[DD-PBE0 on HSE06 geometries] beta-Ga2O3 (C2/m), interstitial Ga, charge +2, spin 1/2, about Cs symmetry, nucleus: Ga with 4 O at 1.82 to 2.13 Å and 1 Ga at 2.49 Å, part of the defect and with the most spin (remark: this charge is never the stable one; the isotropic part lacks core polarization): isotropic ⁶⁹Ga hyperfine coupling a = 2233 MHz, axial ⁶⁹Ga hyperfine coupling b (A∥ = a + 2b) = 74.0 MHz
[PBEsol on HSE06 geometries] GaN, Mg–vacancy defect pair (Mg_Ga–V_N), charge +1, spin 1/2, about Cs symmetry, nucleus: Ga with 4 N at 1.93 to 1.98 Å, 3.06 Å from the atom with the most spin, mean of 2 alike, the higher in isotropic coupling's size of 2 such (remark: this charge is never the stable one; rough, as it's sensitive to the k-mesh; the isotropic part lacks core polarization): isotropic ⁶⁹Ga hyperfine coupling a = 32.8 MHz, axial ⁶⁹Ga hyperfine coupling b (A∥ = a + 2b) = 1.74 MHz
[PBEsol on HSE06 geometries] InGaZnO4 (P2/m), Re on Ga's site, Ga and Zn ordered in rows, charge +3, spin 1/2, about Cs symmetry, nucleus: Ga with 4 O at 1.84 to 1.93 Å, 3.29 Å from the atom with the most spin (remark: the isotropic part lacks core polarization): isotropic ⁶⁹Ga hyperfine coupling a = 145 MHz, axial ⁶⁹Ga hyperfine coupling b (A∥ = a + 2b) = 3.95 MHz